Nb3Al2 in P4/mbm, (100) surface, 17.4 Å film by r2SCAN meta-GGA -> surface formation energy 2.63 J m⁻²
BaMg2Ag2Ga2 in R-3m, (11-20) surface, 11.3 Å film by DFT (PBEsol) -> surface formation energy 0.84 J m⁻²
Nb2AuC in R3m, (11-20) surface, 9.4 Å film by BLYP (remark: doubtful: it includes the strain energy of another functional's geometry) -> surface formation energy 1.93 J m⁻²
Fe6Co in I4/mmm, #139, (110) surface plane, 7.9 Å thick layer by EAM (force field) -> surface formation energy 1.53 J m⁻²
Sr2LaAg6 in P6/mmm, #191, (10-10) surface plane, 14.2 Å thick layer by DFT (PBEsol) -> surface formation energy 0.83 J m⁻²
Pt4Ni3Sn in I4/mmm, (100) surface, 9.7 Å film by r2SCAN meta-GGA (remark: doubtful) -> surface formation energy 1.91 J m⁻²
CrB-type YGe in Cmcm, (110) surface, 3.9 Å film by optB88-vdW (remark: doubtful: it includes the strain energy of another functional's geometry) -> surface formation energy 1.62 J m⁻²
Co2PdNi6 in C2/m, #12, (001) surface plane, 7.1 Å thick layer by EAM (force field) -> surface formation energy 2.14 J m⁻²
AgAl in Fd-3m, #227, (001) surface plane, 4.0 Å thick layer by r2SCAN+D4 -> surface formation energy 1.25 J m⁻²
Cu8P in I4/mmm, #139, (100) surface plane, 7.6 Å thick layer by HISS (remark: doubtful: it includes the strain energy of another functional's geometry) -> surface formation energy 1.28 J m⁻²
SrMgCu2Ga2 in P-3m1, #164, (11-20) surface plane, 8.5 Å thick layer by PET-MAD-S 1.6 (machine-learned potential) -> surface formation energy 1.00 J m⁻²
La3Pt2CuIn3 in P-62m, #189, (10-10) surface plane, 13.3 Å thick layer by r2SCAN+SOC (remark: doubtful: it includes the strain energy of another functional's geometry) -> surface formation energy 1.19 J m⁻²
Hf2FePtSb2 in I-42d, #122, (110) surface plane, 8.8 Å thick layer by HSE06 hybrid DFT (remark: doubtful: it includes the strain energy of another functional's geometry) -> surface formation energy 1.78 J m⁻²
Sc6CN2 in C2/m, #12, (100) surface plane, 13.7 Å thick layer by PET-OMAD-S (machine-learned potential) -> surface formation energy 1.09 J m⁻²
Hf2PtNiSi2 in R3m, (11-20) surface, 10.4 Å film by r2SCAN+rVV10 -> surface formation energy 2.55 J m⁻²
Fe in Fm-3m, #225, (111) surface plane, 5.9 Å thick layer by HSE06 hybrid DFT (remark: doubtful: it includes the strain energy of another functional's geometry) -> surface formation energy 3.48 J m⁻²; vs observed: Fe (phase not stated): mean surface energy = 1.95 J/m² (crystal-vapour)
Ti3In in Pm-3m, #221, (111) surface plane, 7.1 Å thick layer by PET-OMAD-S (machine-learned potential) -> surface formation energy 1.67 J m⁻²
Ti2VC2 in C2/m, #12, (001) surface plane, 22.1 Å thick layer by PET-OMAD-S (machine-learned potential) -> surface formation energy 2.41 J m⁻²
Au5Cu2 in C2/c, #15, (001) surface plane, 10.8 Å thick layer by r2SCAN meta-GGA (remark: doubtful: the cells may differ in a second way, such as a distortion that only some of them made, so their differences needn't come from the stated change) -> surface formation energy 1.02 J m⁻²
Al5P4As in Cm, #8, (010) surface plane, 5.8 Å thick layer by r2SCAN+D4 (remark: doubtful: it includes the strain energy of another functional's geometry) -> surface formation energy 1.16 J m⁻²
InSbTe2 in R-3m, #166, (10-10) surface plane, 7.7 Å thick layer by HISS (remark: doubtful: it includes the strain energy of another functional's geometry) -> surface formation energy 0.18 J m⁻²
Y3C2 in R-3m, #166, (11-20) surface plane, 5.4 Å thick layer by DFT (PBEsol) -> surface formation energy 1.60 J m⁻²
GaBP2 in P3m1, #156, (11-20) surface plane, 5.2 Å thick layer by DFT (PBEsol) -> surface formation energy 0.76 J m⁻²
Na2ScO6I in R-3, (11-20) surface, 11.0 Å film by MACE-MPA-0 (machine-learned potential) -> surface formation energy 1.13 J m⁻²
RbBeCl3 in Cmc21, (010) surface, 13.7 Å film by HSE06 hybrid DFT -> surface formation energy 0.10 J m⁻²
Ti2HfMoC4 in C2/m, #12, (010) surface plane, 6.2 Å thick layer by DFT (PBEsol) -> surface formation energy 3.44 J m⁻²
Co4PtNi8 in C2/m, #12, (100) surface plane, 11.7 Å thick layer by r2SCAN meta-GGA -> surface formation energy 2.51 J m⁻²
GaAlBAs3 in Imm2, #44, (100) surface plane, 9.4 Å thick layer by DFT (PBEsol) -> surface formation energy 0.75 J m⁻²
LiCaAs in P4/nmm, #129, (001) surface plane, 13.7 Å thick layer by HSE06 hybrid DFT -> surface formation energy 0.58 J m⁻²
GaAl3N2P2 in P3m1, (11-20) surface, 3.5 Å film by HSE06 hybrid DFT (remark: doubtful: it includes the strain energy of another functional's geometry) -> surface formation energy 0.40 J m⁻²
BaMoF6 in R-3m, #166, (11-20) surface plane, 7.5 Å thick layer by r2SCAN meta-GGA -> surface formation energy 0.12 J m⁻²
CoTi2Ge2 in P4/mbm, #127, (100) surface plane, 6.1 Å thick layer by PET-OMat-S (machine-learned potential) -> surface formation energy 1.52 J m⁻²